{"compound": "Ga₂GeO₅", "space_group": "P2/m", "method": "a learned potential, on slabs that it relaxed and DFT didn't", "area-weighted surface energy of the Wulff shape (MLIP-relaxed slabs, no DFT relaxation) [J/m^2]": 0.86, "fractional contribution of the dominant facet family to the Wulff surface area, using MLFF-relaxed rather than DFT-relaxed slabs [%]": 43, "equilibrium morphology flatness from MLFF-optimised slabs without DFT re-optimisation": 1.26, "equilibrium morphology elongation (slabs optimised with an ML potential, not with DFT)": 1.71, "Wulff shape sphericity (MLIP-relaxed slabs, no DFT relaxation)": 0.82}